| crystal | symmetry | system | theory | remark | V/N [Å^3/atom] |
|---|---|---|---|---|---|
| intermetallic CuInSn | F-43m, no. 216 | - | LDA | - | 20 |
| intermetallic Au6InSn | Fmmm, no. 69 | - | PET-MAD-S 1.6 (machine-learned potential) | - | 19 |
| Zr3NbGa2C2 | P3m1 | - | PBEsol | - | 16 |
| intermetallic MnCo4Fe4 | I4/mmm, no. 139 | - | PBEsol | doubtful | 10 |
| Cr2Mo5 | C2/m | - | MACE-MPA-0 (machine-learned potential) | - | 15 |
| ScNbO4 | C2/c | - | PBEsol | - | 11 |
| barium lead tantalum oxide BaPbTa2O6 | P4/mmm, no. 123 | - | mBEEF | - | 13 |
| Ca3CuN2O | P4/mmm | +1% uniaxial strain along [001] | LDA | - | 14 |
| CaSc2Zn6 | P6/mmm | - | MACE-MPA-0 (machine-learned potential) | - | 19 |
| stannite Cu2MnSnS4 | I-42m | +1% uniaxial strain along [001] | PBEsol | - | 20 |
| AgCaLaS2Se | Cmcm, no. 63 | - | r²SCAN | - | 25 |
| barium bismuth copper sulfide BaBiCuS3 | Cmcm, no. 63 | - | r²SCAN | - | 24 |